stishovite (SiO2) (P42/mnm), (001) surface, 4.0 Å film
functional: HSE06@PBE
ionization potential: 8.30 eV
experiment: SiO2 (amorphous): ionisation energy 9.4 eV

columbite TiO2, (010) facet, d_slab = 8.4 Å
functional: DFT (r2SCAN)
ionization potential: 7.47 eV
experiment: TiO2 (anatase, I41/amd): ionisation energy 7.3 eV (valence band maximum relative to vacuum)